Computed values

orthorhombic WZrSi(010) (Ima2), 12.5 Å film; PW91 (remark: doubtful: it includes the strain energy of another functional's geometry); surface energy 2.75 J/m2